Simulation summary

Within rVV10, Nb₂SnTe₆ (space group C2/m) is found to have a ΔHf of -0.3 eV atom⁻¹.

VFe₃ (space group I4/mmm) was studied in mBEEF (remark: doubtful: it includes the strain energy of another functional's geometry), where its ΔHf equals -0.1 eV atom⁻¹.

Within PBEsol, VRu₂Zn (space group Fm3̄m) is found to have a ΔHf of -0.2 eV atom⁻¹.

Within r2SCAN+rVV10, Sr2Ti2Sb2OF2 (space group I4/mmm) is found to have a ΔHf of -2.5 eV atom⁻¹.

SrHfP₂O₈ (space group P3̄) was studied in LDA (remark: doubtful: it includes the strain energy of another functional's geometry), where its ΔHf equals -3.2 eV atom⁻¹.

SnCl₃Br (space group Pmn2₁) was studied in vdW-DF-C09 (remark: doubtful: it includes the strain energy of another functional's geometry), where its ΔHf equals -1.0 eV atom⁻¹.

Ba3SrRh2O9 (space group P-3m1) was studied in PBEsol, where its ΔHf equals -1.9 eV atom⁻¹.

ScCoC₂ (space group Amm2) was studied in MACE-MPA-0 (machine-learned potential), where its ΔHf equals -0.4 eV atom⁻¹.

Within r2SCAN, Sn₅S₇ (space group P3̄m1) (remark: doubtful: it includes the strain energy of another functional's geometry) is found to have a ΔHf of -0.4 eV atom⁻¹.

Within r2SCAN, Cu₂GeSSe₂ (space group Cmc2₁) is found to have a ΔHf of -0.3 eV atom⁻¹.

TiSnTaSe₆ (space group P3m1) was studied in HSE06+D3(BJ), where its ΔHf equals -0.8 eV atom⁻¹.

Within LAK, CoPt₂Ni₃Si₆ (space group P4mm) (remark: doubtful: it includes the strain energy of another functional's geometry) is found to have a ΔHf of -0.3 eV atom⁻¹.